Simulation summary

hexagonal TiTa2 in P63/mmc was studied in PBEsol, where its cell volume per atom equals 18.3 Å3/atom.

rhombohedral GeI3 in R-3 (+3% (10-10) biaxial strain) was studied in PBEsol+D3, where its cell volume per atom equals 40.6 Å3/atom.